We ran r2SCAN on Ni substituting for Si at the (112)[1-10] symmetric tilt grain boundary in C11b MoSi2 (substituting on the most compressed Si site, one solute atom per 0.82 nm²) (remark: not checked against measurements) and found that its segregation energy relative to a substitutional site in bulk MoSi2 (negative = favorable segregation) is -0.41 eV.